First-principles data

DFT (LDA) gives Ta1 Ti1 (space group Cmmm) a softest optical mode frequency at q = 0 (negative if unstable) of 32.22 cm⁻¹.

PET-OMat-S (machine-learned potential) gives BaMoS3 (space group P63/mmc) a softest optical mode frequency at q = 0 (negative if unstable) of -57.33 cm⁻¹.

DFT-PBEsol predicts that As1 In2 Sb1 (space group P3m1) has a softest optical mode frequency at q = 0 (negative if unstable) of 31.83 cm⁻¹.

revTPSS gives Cl1 F1 Li2 (space group P4/mmm) (+3% [100] uniaxial strain) a softest optical mode frequency at q = 0 (negative if unstable) of -254.4 cm⁻¹.

rev-vdW-DF2 predicts that silicon carbide (SiC) (space group P-6m2) (-1% [1-100] uniaxial strain) has a softest optical mode frequency at q = 0 (negative if unstable) of 62.62 cm⁻¹.

DFT-PBE predicts that Al1 As1 In1 Sb1 (space group Pmm2) (-1% isotropic strain within the (001) plane) has a softest optical mode frequency at q = 0 (negative if unstable) of 56.30 cm⁻¹.

MACE-MPA-0 (machine-learned potential) predicts that Cr1 Sr2 Te6 Ti1 (space group P-3m1) has a softest optical mode frequency at q = 0 (negative if unstable) of -42.63 cm⁻¹.

CHGNet 0.3.0+D3(BJ) (machine-learned potential) gives strontium nitride chloride (Sr2NCl) (space group R-3m) (-1% isotropic strain within the (0001) plane) a softest optical mode frequency at q = 0 (negative if unstable) of 72.97 cm⁻¹.

PBE+D3 predicts that sulfur (S) (space group P3_121) (at a pressure of 1.5 GPa) has a softest optical mode frequency at q = 0 (negative if unstable) of 148.6 cm⁻¹.

PET-OMat-S (machine-learned potential) gives TaNbV (space group Imma) a softest optical mode frequency at q = 0 (negative if unstable) of 122.4 cm⁻¹.

SevenNet-0 (machine-learned potential) gives a nanosheet of vanadium disulfide (VS2) (uniaxially strained in-plane by +3%, normal to a shortest lattice vector, remaining dimensions unchanged) a softest optical mode frequency at q = 0 (negative if unstable) of 71.30 cm⁻¹.

SevenNet-0 (machine-learned potential) gives N3 Nb1 Ta1 Ti1 (space group Amm2) a softest optical mode frequency at q = 0 (negative if unstable) of 103.6 cm⁻¹.

PET-OMat-S (machine-learned potential) gives Hf3V2N5 (space group Immm) a softest optical mode frequency at q = 0 (negative if unstable) of 94.19 cm⁻¹.

DFT-PBE gives CaF2-type nickel disilicide (+3% isotropic strain within the (001) plane) a softest optical mode frequency at q = 0 (negative if unstable) of 274.4 cm⁻¹.

MACE-MPA-0+D3(BJ) (machine-learned potential) predicts that gadolinium oxyselenide (Gd2O2Se) (space group I4/mmm) has a softest optical mode frequency at q = 0 (negative if unstable) of 72.71 cm⁻¹.

PET-OMat-S (machine-learned potential) predicts that SrCoAsO2 (space group P4/mmm) has a softest optical mode frequency at q = 0 (negative if unstable) of -145.7 cm⁻¹.